compound	symmetry	system	method	remark	result
the aqueous oxidation of the Ge-Si bond of Ge(SiH3)(OH)2-SiH3 (a cluster model of SiGe) by peracetic acid	-	3 further explicit waters, etchant at 1 mol/L, multistep oxidation	ωB97M-V/C-PCM//B3LYP-D4	this method missed its lab check	Gibbs energy ΔG of the post-reactive complex relative to the reactants at infinite separation (25 °C) -442.7 kJ/mol
wurtzite Al0.67Sc0.33N with Ca on 4.17% of the cation sites and Si on 4.17% of the cation sites	-	stress-free, one quasi-random Al28Sc16Si2Ca2N48 cell	r2SCAN+rVV10	-	(Z*_11 + Z*_22)/2 of Ca, mean, with axis 3 along c 2.18 e; mean Born dynamical charge of Ca along [0001] or [001] (c axis) 2.09 e; (Z*_11 + Z*_22)/2 of N, mean, with axis 3 along c -2.76 e; mean Born dynamical charge of N along [0001] or [001] (c axis) -2.92 e
Ru growth on Ru(0001) by thermal ALD, half-cycle A: RuF5, half-cycle B: (CH3)3CNH2	-	doses: 10 Pa for 2 s then 100 Pa for 10 s, with 5 s purges	a mean-field microkinetic model on r2SCAN+rVV10//rev-vdW-DF2 (worse than guessing on published processes)	this model missed its lab check; no growth of Ru; that may be false, as this functional puts deposition too far uphill	net Ru gain per ALD cycle at a substrate temperature of 100 °C 0.00 atoms/nm²; net Ru gain per ALD cycle at a substrate temperature of 200 °C 0.00 atoms/nm²; net Ru gain per ALD cycle at a substrate temperature of 300 °C 0.00 atoms/nm²; net Ru gain per ALD cycle at a substrate temperature of 400 °C 0.00 atoms/nm²
dissociative electron attachment to gas-phase SeH(NH2) yielding Se(NH2)⁻ + H	-	-	B2GP-PLYP-D3(BJ)//ωB97X-D3(BJ)	not checked against measurements	thermodynamic threshold energy at 0 K 1.40 eV
Pca2_1 Hf0.5Zr0.5O2 (111) slab in vacuum (5 cation layers)	-	P ∥ c, alternating Hf/Zr planes, 3 H2O(ads) per face and 1 H⁺ moved (P+ face → P− face) per 45 Å²	one-shot HSE06 on r2SCAN+rVV10 orbitals and geometries	not checked against measurements; sensitive to the arrangement of H; the k-mesh can miss a band edge	bulk-referenced electron affinity (positive polarization face) 2.05 eV; electron affinity (EA) based on the bulk conduction band edge, on the face with negative polarisation charge 1.05 eV
non-crystalline In-Zn oxide of metal composition In:Zn = 1:1	-	In atom (neighbours O at 2.03, 2.11, 2.15, 2.27, 2.44 and 2.52 Å; nearest metal Zn at 3.27 Å; 2.04 Å from the defect) at an O vacancy (charge +2; the missing O was bonded to 3 In and 2 Zn; nearest metals In at 2.0 Å, In at 2.4 Å, Zn at 2.5 Å, Zn at 2.7 Å and In at 2.7 Å)	r2SCAN ΔSCF	not checked against measurements; a learned potential made the glass; without the cell's charged background, about 0.2 eV higher per unit of positive charge	In 3d binding energy relative to the average for indium in the defect-free film 0.28 eV
dissociation of adsorbed (CH3)3CN into CH3C(CH2)(CH3)N* and H* on Si-terminated Mo3Si(110)	-	-	optB88-vdW//rev-vdW-DF2	the same calculation in rev-vdW-DF2 missed its lab check	forward activation barrier from the adsorbed reactant 1.42 eV
otherwise clean AlN(10-10)	-	reaction H* + H* → H2(g) (recombinative desorption) at two top atoms that surface each other across a trough (Al-H and N-H), 1.23 nm² cell	HSE06-D3(BJ)//r2SCAN+rVV10	not checked against measurements	ΔE to the non-interacting products (reaction energy) 1.47 eV; reaction energy, final state = products on the surface before desorption 1.15 eV; desorption energy of the gaseous product 0.31 eV
anatase TiO2 with 1 Ca for Ti and 2 F for O in 8 formula units	-	lowest arrangement found, stress-free, space group P-42m, the ideal anatase cell's axes a ≤ b	PBEsol	not checked against measurements	a 3.782 Å; b-axis lattice constant 3.782 Å; cell parameter along the c axis 10.305 Å; V per formula unit 36.86 Å^3
gaseous [V(OMe)4]2	-	-	PBE0-D3(BJ)	a ground state's spin is unsure	triplet → BS singlet spin-state energy ΔE 0.4 kJ/mol
CHCHCHC* → CHCHC* + CH* on the Si-terminated TiSi(210) surface (b < c < a)	-	-	optB88-vdW//rev-vdW-DF2	not checked against measurements	energy change of the surface reaction, each species adsorbed on its own 0.54 eV
F at an interstitial site in low-density amorphous InGaZnO4, ρ = 4.75 g cm⁻³	-	site average, E_F at the conduction-band edge, referenced to ½F2	HSE06	a learned potential made the glass; not checked against measurements	E_f (q = -1) -3.39 eV
clean (100) surface of TiN	-	reaction HfCl4 → HfCl3* + Cl* at a full inhibitor layer of butanethiol (bound by BuSH → C4H9S* + ½ H2; 5.6 per nm²), 1.78 nm² slab cell, gas phase at 10 Pa	transition-state theory on rev-vdW-DF2//r2SCAN+rVV10	not checked against measurements; from a constrained structure, not a true saddle; other bonds change too; the inhibitors move aside, over an unknown barrier; the reference layer relaxed to a lower form; the top may be a constrained point on the way into the layer; with estimated vibrations	log10(r_net / s⁻¹) per site at 150 °C, competing reactions neglected -30.3; log10(r_net / s⁻¹) per site at 250 °C, competing reactions neglected -24.7; log10(r_net / s⁻¹) per site at 350 °C, competing reactions neglected -21.6
the third intermediate in the aqueous cleavage of the Si-N bond of SiF3-NHSiH3 (a cluster model of silicon nitride) by OH⁻ with N(CH3)4⁺	-	3 further explicit waters, etchant at 1 mol/L, its parts already together, associative path; at this point: adduct	B3LYP-D4/C-PCM	-	Si–N distance to the leaving group 2.102 Å; Si–O bond distance (new bond) 1.581 Å; entering group–reaction centre–leaving group bond angle 90 deg
(111) surface of iridium with 25% of its fcc hollows occupied by oxygen in a 2×2 superstructure	-	surface O atom (bonded to H and 2 Ir; 0.4 Å above the adsorbate-free surface's top heavy atom) beside the adsorbed product of the step Ru(EtCp)2 → C14H17Ru* + H* (Ru(EtCp)2 dissociates at a C-H bond of an ethyl's CH3), 0.98 nm⁻² coverage	PBEsol ΔSCF on r2SCAN+rVV10 geometries	its lab check passed, but had no case like this; the product may have lower forms	binding energy E_b of the oxygen 1s level with respect to the Fermi energy after calibration to one experimental line 530.79 eV
F_O in amorphous In-Ga-Zn-O (In:Ga:Zn = 5:1:3)	-	O site originally coordinated by Zn (2.10 Å) and three In (2.10, 2.12 and 2.33 Å)	HSE06	a learned potential made the glass; not checked against measurements; one site in one model; the ion has left its site, so it's more like an interstitial near a neutral vacancy	(1+/1-) CTL below the CBM -0.81 eV
the reaction SiBr3* → SiBr2* + Br* on Si-terminated C49-TiSi2(021) (axes a < c < b)	-	-	harmonic transition-state theory on RPBE//rev-vdW-DF2	the saddle is mainly another motion than the bond's breaking	log10(k_f/s⁻¹) at 200 °C 8.6; log10(k_f/s⁻¹) at 300 °C 9.2; log10(k_f/s⁻¹) at 400 °C 9.7; common logarithm of the rate constant of the back reaction in s⁻¹ per site, at 300 °C and unit coverages 3.6
bixbyite In2O3	Ia-3	Cu on In's site, charge +1, spin 3/2, on the In site with 6 O at a mean 2.18 Å, about C1 symmetry, nucleus: O with 1 Cu at 2.02 Å and 2 In at 2.26 to 2.37 Å, 2.02 Å from the atom with the most spin	r2SCAN on HSE06 geometries	the ground state is unsure; in a test radical the isotropic part was over 25% off the all-electron value	a_iso(¹⁷O) -40.8 MHz; ¹⁷O anisotropic HFCC A_aniso (A∥ = A_iso + 2A_aniso) -28.8 MHz
H interstitial in amorphous In-Ga-Zn-O (In:Ga:Zn = 3:2:1)	-	structure 4, 174 atoms per cell	HISS + transition-state theory with r2SCAN prefactors	a learned potential made the glass; the activation energy is too high, to judge by measurements	Arrhenius E_a of defect diffusivity D, charge +1, 100–400 °C 1.47 eV; common logarithm of the pre-exponential diffusion constant D₀ in cm² s⁻¹, charge state +1, 100 to 400 °C -0.7
Cu (copper)	Fm-3m	O_{i} center, minimum-energy position, CN = 6 (O–Cu), via dissociation of H2O into dissolved O and free H2	PBEsol on rescaled r2SCAN geometries	the same calculation in r2SCAN missed its lab check on heats of solution	dissolution energy neglecting zero-point vibrations 2.88 eV; energy of dissolution (r2SCAN ZPVE included) 2.66 eV
amorphous In-Ga-Zn oxide (In:Ga:Zn = 1:1:2)	-	Zn atom (bonded to 4 O; 3.86 Å from the defect) at an O vacancy holding two H (charge +2; as one H on metal and a hydroxyl; the missing O was bonded to 1 In and 3 Zn; nearest metals Zn at 2.0 Å, Zn at 2.0 Å, In at 2.1 Å, Zn at 2.4 Å and Zn at 3.6 Å)	r²SCAN	not checked against measurements; a learned potential made the glass; without the cell's charged background, about 0.2 eV higher per unit of positive charge; with the core hole its sign may differ	initial-state Zn 1s core-level binding energy shift relative to the Zn average in the defect-free film 0.63 eV; ΔE_B(Zn 1s, initial state) with respect to the same site in the defect-free cell 0.30 eV
Y + Rh system (two neutral atoms in free space)	-	lowest state found, E(AB) − E(A) − E(B)	scalar-relativistic MP2	not checked against measurements	E_int at R = 1 Å 182.0 eV; E_int at R = 1.1 Å 108.2 eV; E_int at R = 1.2 Å 63.63 eV; E_int at R = 1.3 Å 36.03 eV
K + Ge system (two neutral atoms in free space)	-	lowest-energy state found, classical scattering from the repulsive branch, as a function of c.m. collision energy	scalar-relativistic Hartree-Fock	not checked against measurements	σ_m at 100 eV 3.92 Å²; σ_m at 300 eV 2.21 Å²; σ_m at 1000 eV 1.08 Å²; σ_m at 3000 eV 0.531 Å²
α-cristobalite SiO2(101) with 4.9 single silanols per nm²	-	band of the bend of OH bonded to Si (the higher in wavenumber of 2 such; one mode per cell) at the reacting site after the step O-HfCl3* + NH3 → O-HfCl2(NH2)* + HCl (earlier: HfCl4 binds at O-H and loses Cl as HCl), 1.6 nm² cell	r2SCAN+rVV10	such values missed their lab check in r2SCAN+rVV10; the product may have lower forms	harmonic frequency ω 1149 1/cm; harmonic frequency with H replaced by D 845 1/cm
hydroxylated monoclinic ZrO2(-111), with 4.5 bridging OH per nm²	-	Hf atom (in C7H11HfN; bonded to N and 5 C, and to 2 O of the surface) of the adsorbed product of the step O-H* + O-Hf(C5H5)(NMe2)2* → (O)2Hf(C5H5)(NMe2)* + HNMe2 (earlier: HfCp(NMe2)3 binds at O-H and loses NMe2 as HNMe2), coverage 0.75 per nm²	r2SCAN ΔSCF on r2SCAN+rVV10 geometries	not checked against measurements; the product may have lower forms; less sure for a transition metal in a compound	binding-energy shift of the Hf 4f7/2 photoemission line relative to the Hf site bonded to 3 N and 5 C in the gas-phase HfCp(NMe2)3 precursor 0.07 eV; initial-state part of the Hf 4f7/2 shift (relative to Hf bonded to 3 N and 5 C in gaseous HfCp(NMe2)3) 0.84 eV; final-state (screening) part of the Hf 4f7/2 shift (relative to Hf bonded to 3 N and 5 C in gaseous HfCp(NMe2)3) -0.77 eV
WCl5 adsorbed on fluorinated monoclinic HfO2(-111), with 18.3 F per nm²	-	coverage 0.76 per nm², intact	r2SCAN+rVV10	the surface is metastable, as it has a lower form; a bond of the surface opens	total Bader charge summed over the adsorbate atoms, net of nuclear charge 0.16 e; shift in the local vacuum level above the surface upon adsorption -0.83 eV; size of the Hirshfeld-partitioned spin moment on the adsorbed species 0.97 Bohr magnetons
SiO2 on Si0.75Ge0.25(001) strained to Si	-	Si dangling bond (backed by two Si and one Ge, a model of the Pb1 centre) near the interface, 1.0 Å into the Si0.75Ge0.25 from interface 1, total charge 0, reaction: Si• + HF → Si-F + H	HISS + transition-state theory with a kT/h prefactor	one path at one site in one model; a route with other bond changes is lower; an end point may not be fully relaxed; more than one step, with one saddle converged; the path dips below its start; not checked against measurements	common logarithm of the forward rate coefficient in s⁻¹, with zero-point correction, at 125 °C -10.5; common logarithm of the forward rate coefficient in s⁻¹, with zero-point correction, at 400 °C -0.7
Mg-substituted wurtzite ZnO (66.7% cation-site substitution)	-	(0001) epitaxial film, biaxial strain of -1%, alloy modelled by one Mg32Zn16O48 SQS, spatially uniform P reversal passing through hexagonal BN-like layers	r²SCAN	not checked against measurements	activation barrier for ferroelectric switching 206.9 meV per formula unit; ΔE between final and initial polarization states, E_final − E_initial, with dopants kept on their original sites -0.2 meV per formula unit
bond scission in CH2C(CH)N* yielding CH2C(C)N* + H* on hexagonal MoSi2(10-11) terminated by Si atoms	-	-	rev-vdW-DF2	the surface itself rearranges; the barrier may be far too high, as the path may not begin at the reactant's lowest pose	breaking C-H bond distance at the TS 1.49 Å; imaginary frequency of the transition state (magnitude, rigid slab) 956 1/cm; q_Bader(ads) at the TS -2.72 e; zero-point energy contribution to the forward activation barrier -0.14 eV
4-monolayer-thick WSe2 film stacked AbA/BcB/AbA/BcB from bottom to top	-	sites labeled bottom to top, uppercase for anions and lowercase for cations	rev-vdW-DF2 with spin-orbit coupling	not checked against measurements	change in average atomic-site electrostatic potential from layer 1 to layer 2 (numbered from the bottom up) -40.5 mV; change in average atomic-site electrostatic potential from layer 2 to layer 3 (numbered from the bottom up) 49.4 mV; change in average atomic-site electrostatic potential from layer 3 to layer 4 (numbered from the bottom up) -59.9 mV
ionizing electron–MoF5(SH) collision producing MoF5 + SH⁺ + 2e in the gas phase	-	-	PBE0-D3(BJ)//ωB97X-D3(BJ)	not checked against measurements	thermodynamic threshold energy at 0 K 11.62 eV
stack of amorphous HfO2 and amorphous SiO2 between TiN(001) electrodes with 1.7 more O per nm²	-	interface 1 (with the amorphous HfO2)	LAK	one small model of the interface; the same calculation in HSE06 failed its lab check on electron barriers	E_F − E_VBM of the oxide 3.49 eV